Simulation summary

bixbyite In2O3 (Ia-3), Ti on In's site next to Zn on In's site, charge +1, spin 1/2, on the In site with 6 O at a mean 2.19 Å and the In site with 6 O at a mean 2.19 Å, about C1 symmetry, nucleus: In with 6 O at 2.12 to 2.26 Å, 2.26 Å from the atom with the most spin by r²SCAN on HSE06 geometries (remark: a lower, rearranged state exists; the isotropic part lacks core polarization) => ¹¹⁵In isotropic hyperfine constant -55.8 MHz, anisotropic ¹¹⁵In hyperfine interaction constant b (A∥ = a + 2b) -2.26 MHz
InP, carbon-vacancy pair (C(P)–V(P)), charge +1, spin 1/2, about Cs symmetry, nucleus: In with 3 P at 2.52 Å, 4.43 Å from the atom with the most spin, mean of 2 alike by r²SCAN on HSE06 geometries (remark: this charge is never the stable one; the isotropic part lacks core polarization; in a test radical the isotropic part was over 25% off the all-electron value) => ¹¹⁵In isotropic hyperfine constant 80.0 MHz, anisotropic ¹¹⁵In hyperfine interaction constant b (A∥ = a + 2b) 38.7 MHz
InGaZnO4 (P2/m), Mg on Zn's site next to W on In's site, Ga and Zn ordered in rows, charge +2, spin 1/2, on the In site with 6 O at a mean 2.19 Å, about C1 symmetry, nucleus: In with 6 O at 2.13 to 2.31 Å, 3.33 Å from the atom with the most spin by PBEsol on HSE06 geometries (remark: sensitive to the k-mesh; the isotropic part lacks core polarization) => ¹¹⁵In isotropic hyperfine constant 157 MHz, anisotropic ¹¹⁵In hyperfine interaction constant b (A∥ = a + 2b) 1.17 MHz
GaN, boron-indium pair (B(Ga)–In(Ga)), charge +1, spin 1/2, about C1 symmetry, nucleus: In with 4 N at 2.09 to 2.16 Å, part of the defect, 3.83 Å from the atom with the most spin by r²SCAN on HSE06 geometries (remark: the isotropic part lacks core polarization) => ¹¹⁵In isotropic hyperfine constant -3.92 MHz, anisotropic ¹¹⁵In hyperfine interaction constant b (A∥ = a + 2b) 0.31 MHz